{"compound": "zero-bias junction of FE Hf0.5Zr0.5O2(001) (Pca2_1) with O-terminated RuO2(100) on both sides", "system": "6 cation planes thick, ordered alloy, rutile RuO2 strained to fit the film, abrupt single-domain model, polarization counted from cubic fluorite, polarity named as it started, at the interface that the polarization points toward", "method": "r2SCAN+rVV10", "remark": "not checked against measurements; the film distorted out of its phase; the film reconstructed here", "areal density of contacts from the film's Zr to the electrode's Ru [per nm²]": 7.6, "shortest length of contacts from the film's Zr to the electrode's Ru [Å]": 2.99, "mean length of contacts from the film's Zr to the electrode's Ru [Å]": 3.26}